DFT results

bare θ-TaN(0001), ending in Ta, surface Ta atom (bonded to 3 N, and to O of the adsorbate; level with the adsorbate-free surface's top heavy atom) beside reacted MeOH (split into CH3O (on Ta) and H (on Ta)), surface coverage 1.12 nm⁻² | r²SCAN ΔSCF on r²SCAN+rVV10 geometries (remark: its lab check passed, but had no case like this; the surface is metastable, as it has a lower form; other products may be lower) | ΔE_B(Ta 4f7/2) relative to the substrate line: -0.63 eV | Ta 4f7/2 CLS in the initial-state approximation, relative to the substrate peak: -0.20 eV | core-hole screening contribution to the Ta 4f7/2 BE shift relative to the substrate signal: -0.43 eV